Calculated properties

gallium nitride (GaN), ruthenium replacing gallium, charge -1, spin 2, about Cs symmetry, nucleus: Ga with 4 N at 1.90 to 1.97 Å, 3.16 Å from the atom with the most spin, mean of 2 alike / r²SCAN on HSE06 geometries (remark: the ground state is unsure; the isotropic part lacks core polarization; in a test radical the isotropic part was over 25% off the all-electron value) / gallium-69 contact hyperfine constant: 9.44 MHz / axial hyperfine coupling constant b of ⁶⁹Ga (with A∥ = a + 2b): 0.70 MHz
β-Ga₂O₃, defect pair of lithium replacing gallium and titanium replacing gallium, charge 0, spin 1/2, on the Ga site with 4 O at a mean 1.84 Å and the Ga site with 6 O at a mean 2.00 Å, about C1 symmetry, nucleus: Ga with 4 O at 1.82 to 1.86 Å, 3.3 Å from the atom with the most spin / DFT-HSE06 (remark: the isotropic part lacks core polarization) / gallium-69 contact hyperfine constant: -16.0 MHz / axial hyperfine coupling constant b of ⁶⁹Ga (with A∥ = a + 2b): 0.48 MHz